Calculated properties

V6CuAg3 (space group Amm2) was studied in LDA (remark: doubtful: it includes the strain energy of another functional's geometry), where its ΔEf equals 0.15 eV per atom. HfWN2 (space group P-6m2) was studied in r²SCAN+SOC, where its ΔEf equals -0.84 eV per atom. Within r2SCAN, ZrGeO4 (space group Cmmm) is found to have a ΔEf of -2.71 eV per atom. Within SCAN, HfZn3 (space group Pm-3m, no. 221) is found to have a ΔEf of -0.23 eV per atom. Within r2SCAN, WMo2Cr (space group F-43m) is found to have a ΔEf of 0.12 eV per atom. HfTiGe2C4 (space group P3m1) was studied in HSE06, where its ΔEf equals 0.16 eV per atom. Sr4TeSe3 (space group P4/mmm) was studied in MS-PBEl, where its ΔEf equals -2.04 eV per atom. Within HSE06, Fe2Ga2Ge (space group P-3m1) (remark: not the ground state) is found to have a ΔEf of 0.01 eV per atom. Within PBEsol, ScPtZn (space group P-62m, no. 189) is found to have a ΔEf of -0.90 eV per atom. Within rVV10, TeSe2 (space group C2, no. 5) is found to have a ΔEf of -0.02 eV per atom. Within SevenNet-0 (machine-learned potential), Ca2Pb3O8 (space group C2/m) is found to have a ΔEf of -1.60 eV per atom. Fr2Cs3NaH6 (space group Cm, no. 8) was studied in r²SCAN+SOC, where its ΔEf equals -0.19 eV per atom. Within r2SCAN, Ag5Pd (space group R32, no. 155) is found to have a ΔEf of -0.04 eV per atom. Sn2Sb2Te5 (space group Cm, no. 8) was studied in OFR2 (remark: doubtful: it includes the strain energy of another functional's geometry), where its ΔEf equals -0.15 eV per atom. Cd3ZnSeTe3 (space group R3m, no. 160) was studied in LDA, where its ΔEf equals -0.40 eV per atom. CdIn2O4 (space group P-42m) was studied in r²SCAN+D3(BJ) (remark: doubtful: it includes the strain energy of another functional's geometry), where its ΔEf equals -1.38 eV per atom. AlAsSiSe (space group P3m1, no. 156) was studied in RPA@r²SCAN, where its ΔEf equals -0.51 eV per atom. Within r2SCAN, Ce2Co2Si5Ge (space group Amm2) is found to have a ΔEf of -0.63 eV per atom. Within r²SCAN-L, Ta5VC6 (space group P-3m1, no. 164) (remark: doubtful: it includes the strain energy of another functional's geometry) is found to have a ΔEf of -0.65 eV per atom. Within PBEsol, Zr2Ti4CuAgN2 (space group I4/mmm, no. 139) is found to have a ΔEf of -0.86 eV per atom. Within PBEsol, Ta3NbMo2 (space group P4/mmm, no. 123) is found to have a ΔEf of -0.13 eV per atom. Within HSE06, ZnCd2STe2 (space group P3m1) is found to have a ΔEf of -0.57 eV per atom. Within PBEsol, Ir2B (space group P6_3/mmc, no. 194) is found to have a ΔEf of -0.15 eV per atom. ScTaIr2 (space group Pm, no. 6) was studied in PBEsol, where its ΔEf equals -0.71 eV per atom.